First-principles data

Calculations on BaAgAs (P6_3/mmc) with HSE06 with spin-orbit coupling yield an excess of the least direct gap over the band gap by HSE06 with spin-orbit coupling of 0.00 eV and a narrowing of HSE06's band gap by spin-orbit coupling of 0.07 eV.
Calculations on Ba4Sr2Y3Sb3O18 (P1) with HSE06 with spin-orbit coupling yield an excess of the least direct gap over the band gap by HSE06 with spin-orbit coupling of 0.00 eV and a narrowing of HSE06's band gap by spin-orbit coupling of 0.00 eV.
With HSE06 with spin-orbit coupling, we obtain for KInSe2 (I4/mcm) an excess of the least direct gap over the band gap by HSE06 with spin-orbit coupling of 0.00 eV and a narrowing of HSE06's band gap by spin-orbit coupling of 0.08 eV.
Calculations on rucklidgeite (PbBi2Te4) (R-3m) with HSE06 with spin-orbit coupling yield an excess of the least direct gap over the band gap by HSE06 with spin-orbit coupling of 0.06 eV, a narrowing of HSE06's band gap by spin-orbit coupling of 0.62 eV and a band gap by HSE06 without spin-orbit coupling of 0.78 eV.